{"formula": "GaAlSe3", "sg": "Cmc21", "xc": "HSE06", "calculated minimum direct band gap [eV]": 2.72}
{"formula": "intermetallic Mg3Ag5", "sg": "P2/m", "xc": "r2SCAN", "E_form [eV atom⁻¹]": -0.2}
{"formula": "CaMgGa4Te8", "sg": "P-4", "xc": "HSE06", "calculated Eg [eV]": 2.3}
{"formula": "NaCa3CoO6", "sg": "C2/c", "xc": "r2SCAN", "mass density [g cm⁻³]": 3.72, "signed distance to the hull of all other phases (positive above) [meV atom⁻¹]": 54, "cohesive energy per atom [eV atom⁻¹]": 4.93}
{"formula": "zirconium rhenium nitride (ZrRe4N8)", "sg": "P6_3/mmc", "xc": "r2SCAN", "mass density [g cm⁻³]": 10.52, "cohesive energy per atom [eV atom⁻¹]": 6.15, "density of states at the Fermi level [per eV per atom]": 0.011}
{"formula": "barium copper silicide (BaCuSi)", "sg": "P2_13", "case": "(201) slab", "xc": "r2SCAN+rVV10", "surface formation energy [J/m^2]": 0.8}
{"formula": "manganese indium oxide (Mn6In2O9)", "sg": "P-31m", "xc": "r2SCAN", "largest atomic magnetic moment [Bohr magnetons]": 4.10, "saturation magnetization [T]": 0.00, "energy change from FM to the most stable non-FM ordering [meV per magnetic atom]": -78}
{"formula": "HK8O3", "sg": "R-3m", "xc": "r2SCAN+rVV10", "atomic volume [Å^3/atom]": 36}